Calculated properties

crystal	case	functional	remark	result
α-Al$_2$O$_3$ (0001) (hydroxylated, bridging OH: 15.3 nm⁻²)	C atom (in a molecule with no bond to the surface; bonded to 3 H and C; one of 4 alike) of intact adsorbed Hf(NEtMe)4, coverage 0.73 per nm²	r2SCAN+rVV10	-	bond length C-H 1.09 Å; bond length C-C 1.53 Å; height above the adsorbate-free surface's top heavy atom 5.7 Å
bare β-Si3N4(0001)	C atom (bonded to 2 H and C, and to N of the surface) of intact adsorbed C2H4, coverage 0.67 per nm²	r2SCAN+rVV10	the surface is metastable, as it has a lower form	bond length C-H 1.09 Å; bond length C-C 1.53 Å; bond length C-N (to the surface) 1.50 Å; height above the adsorbate-free surface's top heavy atom 1.0 Å